DFT results

[PBEsol] CaMgTl₂Br₅Cl (space group #1): mean nearest-neighbour (NN) distance of bromine for a coordination number of 2 = 2.758 Å
[r2SCAN] Fr₂Na₃Br₅ (space group #12): mean nearest-neighbour (NN) distance of bromine for a coordination number of 2 = 2.939 Å
[r2SCAN] Rb₂LiIrI₂Br₄ (space group #12): mean nearest-neighbour (NN) distance of bromine for a coordination number of 2 = 2.591 Å, mean nearest-neighbour (NN) distance of iodine for a coordination number of 2 = 2.888 Å
[PBEsol] RbSnInBr₅Cl (space group #1): mean nearest-neighbour (NN) distance of bromine for a coordination number of 2 = 2.823 Å
[r2SCAN+D3(BJ)] Zn₂BrCl₃ (space group #42): mean nearest-neighbour (NN) distance of bromine for a coordination number of 2 = 2.400 Å
[r2SCAN+D3(BJ)] HfSe₂Br₂ (space group #12): mean nearest-neighbour (NN) distance of bromine for a coordination number of 2 = 2.749 Å
[r2SCAN] CsZnSbBr₅Cl (space group #1): mean nearest-neighbour (NN) distance of bromine for a coordination number of 2 = 2.728 Å
[r2SCAN] Zn₃AsBr₃ (space group #6): mean nearest-neighbour (NN) distance of bromine for a coordination number of 2 = 2.536 Å
[HSE06+D3] BeZnIBr₃ (space group #1): mean nearest-neighbour (NN) distance of bromine for a coordination number of 2 = 2.315 Å
[HSE06] K₂MgBrClI₂ (space group #71): mean nearest-neighbour (NN) distance of bromine for a coordination number of 2 = 2.681 Å
[r2SCAN] PtBr₂ (platinum(II) bromide) (space group #14): mean nearest-neighbour (NN) distance of bromine for a coordination number of 2 = 2.448 Å
[r2SCAN] Ba₂O₈I₃Br (space group #5): mean nearest-neighbour (NN) distance of bromine for a coordination number of 2 = 1.728 Å, mean nearest-neighbour (NN) distance of iodine for a coordination number of 2 = 1.869 Å
[HSE06] Cs₂Pb₂Br₃Cl₃ (space group #8): mean nearest-neighbour (NN) distance of bromine for a coordination number of 2 = 3.048 Å, mean nearest-neighbour (NN) distance of chlorine for a coordination number of 2 = 2.929 Å